DFT results

| compound | case | theory | remark | energy of the transition state less that on the clean surface, both relative to the gas [eV] |
|---|---|---|---|---|
| the reaction H2O* + Cl* → HCl* + OH* on Mo(321) precovered with 7.2 Cl per nm² | 1.11 nm² cell | optB88-vdW//rev-vdW-DF2 | the same calculation in rev-vdW-DF2 missed its lab check on clean surfaces' barriers; it binds differently on the clean surface | 0.71 |
| reaction Rh(C2H4)2(acac)* → Rh(CH3C(O)CHC(CH2)O)(C2H4)2* + H* on Rh(111) precovered with 1.3 acac per nm² | 1.57 nm² cell, acac: acetylacetonate | RPBE//rev-vdW-DF2 | - | 0.67 |
| reaction Ru(acac)2(CO)2* → Ru(CH3C(O)CHC(CH2)O)(acac)(CO)2* + H* on Ru(10-15) precovered with 5.9 CO per nm² | 1.69 nm² cell, acac: acetylacetonate | rev-vdW-DF2 | this method missed its lab check on clean surfaces' barriers; it binds differently on the clean surface | 1.01 |
| reaction AlH3(N(CH3)3)* → AlH2(N(CH3)3)* + H* on Al-terminated Al3Ti(110) precovered with 6.4 I per nm² | supercell area of 1.4 nm² | r2SCAN+rVV10//rev-vdW-DF2 | the same calculation in rev-vdW-DF2 missed its lab check on clean surfaces' barriers; the layer has a lower arrangement that the search missed; it binds differently on the clean surface | 0.48 |
| transfer of one hydrogen atom from SiH4* to the surface, leaving SiH3*, on CoSi(100) (Co/Si-terminated, 3.4 preadsorbed CH2CHCH2/nm²) | supercell area of 1.17 nm² | r2SCAN+rVV10//rev-vdW-DF2 | the same calculation in rev-vdW-DF2 missed its lab check on clean surfaces' barriers; the layer rearranges into a higher form than its reference, and a lower one may exist; the slab's lower magnetic state isn't used; the clean surface's value is doubtful | 0.29 |
| reaction Ir(CH2CHCHCH2)(Cp)* → Ir(Cp)* + CH2CHCHCH2* on Ir(111) precovered with 7.4 O per nm² | supercell area of 1.61 nm² | rev-vdW-DF2 | this method missed its lab check on clean surfaces' barriers; DFT didn't follow the whole path; the clean surface's value is doubtful; it binds differently on the clean surface | 0.28 |
| the reaction Co(tmeda)Cl2* → Co(tmeda)Cl* + Cl* on Si-terminated CoSi2(111) precovered with 2.7 N(CH3)2 per nm² | 1.49 nm² cell, tmeda: tetramethylethylenediamine | RPBE//rev-vdW-DF2 | the clean surface was searched harder than the layer; only an estimate, as no saddle converged; it binds differently on the clean surface | 1.31 |
| reaction H2* → 2 H* on Al/Sc-terminated Al3Sc(111) precovered with 16.4 Al per nm² | supercell area of 1.16 nm² | RPBE//rev-vdW-DF2 | it binds differently on the clean surface | 0.51 |
| the reaction RuCp2* + H* → Ru(Cp)* + CpH* on Al-terminated RuAl(100) precovered with 16.1 H per nm² | 1.61 nm² cell | optB88-vdW//rev-vdW-DF2 | the same calculation in rev-vdW-DF2 missed its lab check on clean surfaces' barriers; the clean surface's value is doubtful; DFT didn't follow the whole path; it binds differently on the clean surface; the clean surface's cell may differ in width | -1.49 |
| reaction Cu(hfac)(vtms)* → Cu(hfac)* + vtms* on Al-terminated θ-CuAl2(001) precovered with 1.6 CH3CH(CH2)CH3 per nm² | 1.83 nm² cell, hfac: hexafluoroacetylacetonate, vtms: vinyltrimethylsilane, SiC5H12 | r2SCAN+rVV10//rev-vdW-DF2 | the same calculation in rev-vdW-DF2 missed its lab check on clean surfaces' barriers; the layer has a lower arrangement that the search missed; the barrier may be too high, as the path starts above the reactants' lowest state; the saddle has no imaginary mode on a rigid slab; the layer rearranges into a lower form than its reference; the clean surface's value is doubtful | -0.31 |
| adsorbed Ta(CH3)3Cl2 reacting with adsorbed H to give adsorbed Ta(CH3)3Cl plus adsorbed HCl on the Si-terminated (10-12) surface of TaSi2 precovered with 13.8 H per nm² | supercell area of 1.53 nm² | RPBE//rev-vdW-DF2 | the layer rearranges into a higher form than its reference, and a lower one may exist; it binds differently on the clean surface | 0.82 |
| dissociation of adsorbed MoOCl4 into adsorbed MoOCl3 and Cl on the H-covered, Si-terminated Mo3Si(110) surface (14.8 H nm⁻²) | supercell area of 1.35 nm² | r2SCAN+rVV10//rev-vdW-DF2 | the same calculation in rev-vdW-DF2 missed its lab check on clean surfaces' barriers; the saddle has no imaginary mode on a rigid slab; the layer rearranges into a higher form than its reference, and a lower one may exist | 0.20 |